r2SCAN+rVV10 gives a Ru substitutional on Sb in BiSbTe3 in P2/m (an ordered alloy) a QTAIM charge of the Ru atom with the defect in the 0 charge state of 0.16 e and a QTAIM charge of the Ru atom with the defect in the -1 charge state of 0.08 e.